DFT results

- Hf2Si (I4/mcm), 0.2 at.% excess Si: PBEsol + transition-state theory with r²SCAN vibrations (remark: the same calculation in r2SCAN missed its lab check on diffusion in compounds; a lower path may exist) Arrhenius activation energy at 300 °C of the net-transport (not tracer) diffusivity of whole formula units (in the basal plane) 4.97 eV, log10 of the net-transport (not tracer) diffusivity of whole formula units in cm²/s at 100 °C (in the basal plane) -68.3, log10 of the net-transport (not tracer) diffusivity of whole formula units in cm²/s at 300 °C (in the basal plane) -44.9, log10 of the net-transport (not tracer) diffusivity of whole formula units in cm²/s at 400 °C (in the basal plane) -38.4
- rhodium silicide (RhSi) (P2₁3), Rh-rich by 0.2 at.%: RPBE + transition-state theory with r²SCAN vibrations (remark: the same calculation in r2SCAN missed its lab check on diffusion in compounds; a lower path may exist) Arrhenius activation energy at 300 °C of the net-transport (not tracer) diffusivity of whole formula units 0.59 eV, log10 of the net-transport (not tracer) diffusivity of whole formula units in cm²/s at 100 °C -17.5, log10 of the net-transport (not tracer) diffusivity of whole formula units in cm²/s at 300 °C -14.4, log10 of the net-transport (not tracer) diffusivity of whole formula units in cm²/s at 400 °C -13.6
- titanium trialuminide (Al₃Ti) (I4/mmm), D0_22 structure, 0.2 at.% excess Ti: PBEsol + transition-state theory with r²SCAN vibrations (remark: the same calculation in r2SCAN missed its lab check on diffusion in compounds; a lower path may exist) Arrhenius activation energy at 300 °C of the net-transport (not tracer) diffusivity of whole formula units (along c) 3.51 eV, log10 of the net-transport (not tracer) diffusivity of whole formula units in cm²/s at 100 °C (along c) -49.2, log10 of the net-transport (not tracer) diffusivity of whole formula units in cm²/s at 300 °C (along c) -32.6, log10 of the net-transport (not tracer) diffusivity of whole formula units in cm²/s at 400 °C (along c) -28.0
- AlRe₂ (I4/mmm), Al-rich by 0.2 at.%: RPBE + transition-state theory with an assumed prefactor (remark: the same calculation in r2SCAN missed its lab check on diffusion in compounds; the path's top is no true saddle, so the barrier is a little low; a lower path may exist) Arrhenius activation energy at 300 °C of the net-transport (not tracer) diffusivity of whole formula units (in the basal plane) 3.90 eV, log10 of the net-transport (not tracer) diffusivity of whole formula units in cm²/s at 100 °C (in the basal plane) -54.7, log10 of the net-transport (not tracer) diffusivity of whole formula units in cm²/s at 300 °C (in the basal plane) -36.3, log10 of the net-transport (not tracer) diffusivity of whole formula units in cm²/s at 400 °C (in the basal plane) -31.2
- Al₃Pt₂ (P3̄m1), at stoichiometry: r²SCAN + transition-state theory with r²SCAN vibrations (remark: this method missed its lab check on diffusion in compounds; a lower path may exist) Arrhenius activation energy at 300 °C of the net-transport (not tracer) diffusivity of whole formula units (in the basal plane) 3.79 eV, log10 of the net-transport (not tracer) diffusivity of whole formula units in cm²/s at 100 °C (in the basal plane) -51.4, log10 of the net-transport (not tracer) diffusivity of whole formula units in cm²/s at 300 °C (in the basal plane) -33.5, log10 of the net-transport (not tracer) diffusivity of whole formula units in cm²/s at 400 °C (in the basal plane) -28.6, prefactor of the net-transport (not tracer) diffusivity of whole formula units (in the basal plane) 0.7 cm²/s, activation volume of the net-transport (not tracer) diffusivity of whole formula units (in the basal plane) -0.22 atomic volumes
- AuAl (P21/m), 0.2 at.% excess Au, cell with β = 92°: r²SCAN + transition-state theory with r²SCAN vibrations (remark: this method missed its lab check on diffusion in compounds; a lower path may exist) Arrhenius activation energy at 300 °C of the net-transport (not tracer) diffusivity of whole formula units (across (001)) 1.15 eV, log10 of the net-transport (not tracer) diffusivity of whole formula units in cm²/s at 100 °C (across (001)) -20.0, log10 of the net-transport (not tracer) diffusivity of whole formula units in cm²/s at 300 °C (across (001)) -14.5, log10 of the net-transport (not tracer) diffusivity of whole formula units in cm²/s at 400 °C (across (001)) -13.0, prefactor of the net-transport (not tracer) diffusivity of whole formula units (across (001)) 4e-05 cm²/s, activation volume of the net-transport (not tracer) diffusivity of whole formula units (across (001)) 0.78 atomic volumes
- osmium monosilicide (OsSi) (Pm3̄m), at stoichiometry: RPBE + transition-state theory with r²SCAN vibrations (remark: the same calculation in r2SCAN missed its lab check on diffusion in compounds; a lower path may exist) Arrhenius activation energy at 300 °C of the net-transport (not tracer) diffusivity of whole formula units 4.41 eV, log10 of the net-transport (not tracer) diffusivity of whole formula units in cm²/s at 100 °C -60.0, log10 of the net-transport (not tracer) diffusivity of whole formula units in cm²/s at 300 °C -39.2, log10 of the net-transport (not tracer) diffusivity of whole formula units in cm²/s at 400 °C -33.4
- copper dialuminide (CuAl₂) (I4/mcm), Al-rich by 0.2 at.%: PBEsol + transition-state theory with r²SCAN vibrations (remark: the same calculation in r2SCAN missed its lab check on diffusion in compounds; a lower path may exist) Arrhenius activation energy at 300 °C of the net-transport (not tracer) diffusivity of whole formula units (along c) 1.20 eV, log10 of the net-transport (not tracer) diffusivity of whole formula units in cm²/s at 100 °C (along c) -20.9, log10 of the net-transport (not tracer) diffusivity of whole formula units in cm²/s at 300 °C (along c) -15.2, log10 of the net-transport (not tracer) diffusivity of whole formula units in cm²/s at 400 °C (along c) -13.7